| formula | system | theory | remark | ¹⁷O C_Q [MHz] | ηQ |
|---|---|---|---|---|---|
| amorphous InGaZnO4 | O atom (bonded to 1 In and 2 Zn at 1.89 to 2.03 Å), defect-free, quenched sample 4 | DFT-r2SCAN | such values missed their lab check; a learned potential made the glass | 5.44 | 0.63 |